First-principles data

BiScS2 (C2/c), (511) surface / r2SCAN+rVV10 / electron work function: 4.90 eV
NaSrFe$_4$As$_4$(010) (No. 65) / r²SCAN / electron work function: 1.96 eV